{"compound": "V_O in amorphous In-Ga-Zn-O (In:Ga:Zn = 5:1:3 at. ratio)", "system": "168-atom sample no. 2", "method": "HSE06", "remark": "a learned potential made the glass; not checked against measurements; the RPA puts such levels lower in energy", "depth of the thermodynamic transition level ε(+2/0) below the CBM, using the most stable site for each charge [eV]": -0.45}
{"compound": "O-site F dopant in a-InGaZnO4 (270 K/ps quench)", "system": "at an O site originally bonded to Ga at 1.80 Å, In at 2.16 Å, In at 2.17 Å", "method": "HSE06", "remark": "a learned potential made the glass; not checked against measurements; one site in one model", "(-/+) thermodynamic transition level below the conduction band edge [eV]": -0.24}
{"compound": "hydrogen interstitial defect in a-Ga-Zn-O, Ga/Zn = 1/2", "system": "mean over sites", "method": "DD-PBE0", "remark": "a learned potential made the glass; not checked against measurements; some of its traps are shallow in r2SCAN, and may ionise in a larger cell", "(-/+) thermodynamic transition level below the conduction band edge [eV]": 0.13, "energy of the conduction band minimum relative to the (+1/-1) transition level, after any downhill hop at each charge [eV]": 0.15}
{"compound": "interstitial H in amorphous In-Ga-Zn oxide (In:Ga:Zn = 10:1:1)", "system": "177-atom sample no. 3", "method": "r2SCAN", "remark": "a learned potential made the glass; not checked against measurements; the RPA puts such levels lower in energy; the trap may ionise in a larger cell", "depth of the thermodynamic transition level ε(+1/-1) below the CBM, using the most stable site for each charge [eV]": -1.26}
{"compound": "N on O's site in amorphous In-Ga-Zn oxide (In:Ga:Zn = 2:2:1)", "system": "at an O site originally bonded to Zn at 1.91 Å, In at 2.14 Å, In at 2.18 Å, In at 2.25 Å", "method": "HSE06 (relaxed in HSE06)", "remark": "a learned potential made the glass; not checked against measurements, and a related check on crystals missed; one site in one model", "donor ionization energy (0/+) [eV]": 0.91, "(0/+) thermodynamic transition level above the valence band edge [eV]": 1.74}
{"compound": "interstitial O in amorphous In-Ga oxide (In:Ga = 2:1)", "system": "at a site where it rests at charge 0 as a peroxide ion, with O bonded to In at 2.18 Å, In at 2.23 Å, In at 2.26 Å, and O bonded to In at 2.17 Å, In at 2.43 Å, In at 2.56 Å", "method": "r2SCAN", "remark": "a learned potential made the glass; not checked against measurements, and a related check on crystals missed; a single hole may be bound too weakly; one site in one model", "(-/0) thermodynamic transition level below the conduction band edge [eV]": 0.34, "(2-/-) thermodynamic transition level below the conduction band edge [eV]": 0.91, "acceptor ionization energy (-/0) [eV]": 1.21, "(2-/-) thermodynamic transition level above the valence band edge [eV]": 0.64}
{"compound": "interstitial O in amorphous In-Ga-Zn oxide (In:Ga:Zn = 4:2:3)", "system": "at a site where it rests at charge 0 as a peroxide ion, with O bonded to Ga at 1.96 Å, In at 2.19 Å, and O bonded to In at 2.09 Å, Zn at 2.19 Å, In at 2.64 Å", "method": "HISS", "remark": "a learned potential made the glass; not checked against measurements, and a related check on crystals missed; one site in one model; includes a lasting rearrangement of the glass", "(2-/0) thermodynamic transition level below the conduction band edge [eV]": 1.43, "(2-/0) thermodynamic transition level above the valence band edge [eV]": 1.88}
{"compound": "F occupying the oxygen site in amorphous 3:1:1 In-Ga-Zn oxide", "system": "at an O site originally bonded to Zn at 1.92 Å, In at 2.06 Å, In at 2.08 Å", "method": "r2SCAN", "remark": "a learned potential made the glass; not checked against measurements; one site in one model; the ion has left its site, so it's more like an interstitial near a neutral vacancy; in a larger cell the conduction band may take its electrons", "(-/+) thermodynamic transition level below the conduction band edge [eV]": -0.70}